Calculations on the (331) surface of Li3Ir (space group Fm-3m) with r2SCAN yield a surface energy of 0.1 J/m2.
Calculations on orthorhombic MgPd6Ga (221) (space group Cmmm) with r2SCAN yield a surface energy of 1.4 J/m2.
Calculations on orthorhombic La2GeP (101) (space group Cmcm) with r2SCAN yield a surface energy of 0.7 J/m2.
With r2SCAN, we obtain for sulvanite-type copper vanadium telluride (211) (remark: may be polar) a surface energy of 0.6 J/m2.
Calculations on low-temperature germanium(IV) sulfide (110) (space group Fdd2) with r²SCAN+rVV10 yield a surface energy of 0.4 J/m2.
With r²SCAN+rVV10, we obtain for tetragonal La5As4Br (100) (space group I4/m) a surface energy of 1.0 J/m2.
Calculations on orthorhombic MgSn2Sb2 (010) (space group Cmc21) with r²SCAN+rVV10 yield a surface energy of 0.3 J/m2.
With r²SCAN+rVV10, we obtain for rhombohedral Nb8Fe (0001) (space group R-3) a surface energy of 2.7 J/m2.